Computed values

We ran ωB97M-V//ωB97X-D3(BJ) on the product complex of the gas-phase abstraction Ir(EtCp)(CO)2 + O → Ir(cyclo[C(CHCH3)CHCHCHCH])(CO)2 + OH (triplet) (remark: not checked against measurements) and found that its enthalpy at 298 K relative to the separated reactants is -117.4 kJ/mol.